Compound  Space group  Functional  Remark  net magnetic moment μ [μB per atom]
potassium bismuth fluoride (KBiF₆)  P312  PBE0  -  0.0
Na2ZnWO5  P4/nmm  r2SCAN  -  0.0
MnO(OH)·H<sub>2</sub>O  No. 4  r2SCAN  -  0.0
Sr2Co2O5  Pmc21  r2SCAN+U+rVV10  -  0.0
BaPb<sub>2</sub>I<sub>6</sub>  No. 148  r2SCAN+rVV10  -  0.0
cubic pyrochlore Ca<sub>2</sub>Os<sub>2</sub>O<sub>7</sub>  -  HSE06  -  0.0
YCu<sub>2</sub>Si<sub>2</sub>  No. 139  r2SCAN  -  0.0
KOH·4H2O  P21/c  r2SCAN+rVV10  -  0.0
LaIr<sub>3</sub>Si<sub>2</sub>  No. 191  r2SCAN  -  0.0
ErNi2B2  C2/c  PBE  4f moments left out  0.0
CsCuCdTe<sub>2</sub>  No. 119  r2SCAN  -  0.0
lanthanum oxytelluride (La<sub>2</sub>O<sub>2</sub>Te)  No. 139  HSE06  -  0.0